{"formula": "ScGaN2", "sg": "R-3m", "case": "+0.5% biaxial strain in the (0001) plane", "xc": "PBEsol", "min. optical phonon freq. at Γ (imag. as negative) [cm⁻¹]": 134.3, "ε_∞ (isotropic average)": 9.025}
{"formula": "CaAl2ZrO6", "sg": "P4/mmm", "xc": "MACE-MPA-0+D3(BJ) (machine-learned potential)", "min. optical phonon freq. at Γ (imag. as negative) [cm⁻¹]": -198.3}
{"formula": "indium monotelluride (InTe)", "sg": "I4/mcm", "case": "(001) in-plane biaxial strain of +2%", "xc": "SevenNet-l3i5 (machine-learned potential)", "min. optical phonon freq. at Γ (imag. as negative) [cm⁻¹]": -26.13}
{"formula": "ordered Ge0.75Si0.25", "sg": "P6_3mc", "case": "(0001)-plane biaxial strain: -2.4%, cell clamped out of plane", "xc": "GFN1-xTB (tight binding)", "min. optical phonon freq. at Γ (imag. as negative) [cm⁻¹]": 40.37}
{"formula": "selenium (Se)", "sg": "P3_121", "xc": "PBEsol+D3(BJ)", "min. optical phonon freq. at Γ (imag. as negative) [cm⁻¹]": 138.2}
{"formula": "Cs2SnCdCl6", "sg": "P4/mmm", "xc": "PBEsol", "min. optical phonon freq. at Γ (imag. as negative) [cm⁻¹]": 30.72}
{"formula": "KMgP", "sg": "P4/nmm", "case": "(110) in-plane biaxial strain of -4.5%", "xc": "r2SCAN", "min. optical phonon freq. at Γ (imag. as negative) [cm⁻¹]": 101.7, "ε_∞ (isotropic average)": 5.340, "n_∞ (orientational average)": 2.311}
{"formula": "GaAlSeO6", "sg": "P-421m", "xc": "PBE", "min. optical phonon freq. at Γ (imag. as negative) [cm⁻¹]": 127.1}
{"formula": "CoNiTe2", "sg": "P-3m1", "case": "-2% [0001] uniaxial strain", "xc": "SevenNet-l3i5 (machine-learned potential)", "min. optical phonon freq. at Γ (imag. as negative) [cm⁻¹]": -38.43}
{"formula": "MgCo6Si6", "sg": "P6/mmm", "xc": "PET-OMat-S (machine-learned potential)", "min. optical phonon freq. at Γ (imag. as negative) [cm⁻¹]": -107.3}
{"formula": "KAg2PS4", "sg": "I-42m", "case": "(100) in-plane biaxial strain of +3%", "xc": "PBEsol", "min. optical phonon freq. at Γ (imag. as negative) [cm⁻¹]": 10.15, "ε_∞ (isotropic average)": 6.164, "n_∞ (orientational average)": 2.483}
{"formula": "ordered Sn0.5Si0.5O2", "sg": "I-4", "xc": "PBE", "min. optical phonon freq. at Γ (imag. as negative) [cm⁻¹]": 116.4, "ε_∞ (isotropic average)": 2.612, "n_∞ (orientational average)": 1.616, "birefringence (n_e − n_o)": 0.020}
{"formula": "CdZn3Se2Te2", "sg": "P-4m2", "xc": "MACE-MPA-0 (machine-learned potential)", "min. optical phonon freq. at Γ (imag. as negative) [cm⁻¹]": 32.75}
{"formula": "LaLuS3", "sg": "P3m1", "xc": "PBE", "min. optical phonon freq. at Γ (imag. as negative) [cm⁻¹]": 64.05, "ε_∞ (isotropic average)": 6.955}
{"formula": "SnGeS2Se2", "sg": "Pm", "case": "+2.4% [001] uniaxial strain", "xc": "LDA", "min. optical phonon freq. at Γ (imag. as negative) [cm⁻¹]": 75.18}
{"formula": "NaYNi4Si2", "sg": "P-6m2", "xc": "PET-OMat-S (machine-learned potential)", "min. optical phonon freq. at Γ (imag. as negative) [cm⁻¹]": 56.87}